Crystal; Method; Remark; Result
ring-opening reaction of cyclo[CCCH2CH2CH(O)CH]* to adsorbed CCH2CH2CH(O)CHC over Ru(0001); harmonic transition-state theory on RPBE//rev-vdW-DF2; -; "log10(kf/s⁻¹) at 200 °C 9.2; log10(kf/s⁻¹) at 300 °C 9.8; log10(kf/s⁻¹) at 400 °C 10.3; log10 of the reverse rate coefficient in s⁻¹ at 300 °C 2.8"
MoOBr3* → MoBr3* + O* on Mo(321); harmonic transition-state theory on rev-vdW-DF2; "this method missed its lab check on barriers; further bonds break past the saddle"; "log10(kf/s⁻¹) at 200 °C 7.5; log10(kf/s⁻¹) at 300 °C 8.6; log10(kf/s⁻¹) at 400 °C 9.4"